Within HSE12s, a (101̄0)-oriented Rb₂NaRhBr₆ surface [P3̄m1, #164] (t_film = 12.7 Å) is found to have a calculated smallest valence-to-conduction band gap at the same k-point of 3.513 eV. Within HSE06+D3, ZrSe₂Cl₂ [C2/m, #12] is found to have a unit cell dimension a of 6.483 angstrom, a cell parameter along the b axis of 12.19 angstrom, a length of lattice vector c of 6.972 angstrom, a density of 4.154 g/cm³, a mean distance to the closest neighbouring atom of 2.457 angstrom and a lattice parameter β (conventional cell) of 111.7 °. Within r2SCAN, a zinc substitutional on aluminum (site 3 of 4) in TiCo₂Ni₃Al₄ [P4mm, #99] (substituted fraction x = 1/16) is found to have a D(E) averaged from about 0.4 eV below to about 0.4 eV above EF of 0.630 states/eV per atom. Within vdW-DF-cx, a lithium substitutional on sodium (6-fold site) in Na₂ZnGe₂S₆ [Cc, #9] (substituted fraction x = 1/8) is found to have a calculated width of the largest electronic gap close to EF of 2.373 eV and a calculated E_LUMO − E_HOMO of 2.373 eV. As measured, undoped Na2ZnGe2S6 (Cc) has a band gap of 3.25 eV.